Simulation summary

(0 1 0) In5PAsSb3 surface (No. 44), slab thickness = 8.9 Å | hybrid DFT (HSE06) | theoretical bandgap energy 1.1 eV
Zr3CN2 (No. 187), F_{N} center (site 1 of 2), substitution level 1/12 | DFT (r2SCAN) (remark: doubtful: the average over energy may be far from the value at the Fermi level itself, and can even change the other way) | electronic DOS in a window of about ±0.4 eV centered on the Fermi energy 0.257 states/eV per atom
(0 1 0) InGa3N2Sb2 surface (No. 8), slab thickness = 3.8 Å | r2SCAN+SOC (remark: doubtful: it includes the strain energy of another functional's geometry) | E_surf 0.2 J m⁻²
MnCoFe2Pt4Pd2Ni2 (No. 6) | OFR2 | electronic DOS in a window of about ±0.4 eV centered on the Fermi energy 0.918 states/eV per atom | electron spin polarization in an energy window around E_F -32.44 % | maximum local spin moment 3.460 μ_B
zirconium molybdenum germanide (Zr2MoGe2) (No. 127), Ti_{Zr} center, substitution level 1/12 | DFT (PBEsol) | ΔE_sub 0.5 eV
Ca2SnO4 (Pbam), (100) surface, 14.3 Å film | hybrid DFT (HSE06) | avg. NN distance r_NN 2.126 Å | height difference between the highest and lowest nuclei in the film 13.73 Å | closest atom–atom distance 1.965 Å
MnB2TiO6 (No. 148), Al_{B} center, dopant: Al, 12.5% | DFT (PBEsol) | theoretical largest gap near E_F 0.773 eV | theoretical gap between the highest occupied and lowest unoccupied levels 0.773 eV
Mg2SiO4 (No. 36), Sn_{Si} center, substitution level 1/6 | HISS | theoretical largest gap near E_F 7.401 eV | theoretical gap between the highest occupied and lowest unoccupied levels 7.401 eV; vs expt.: undoped Mg2SiO4 (forsterite, olivine, Pnma): band gap = 8.8 eV (approximate)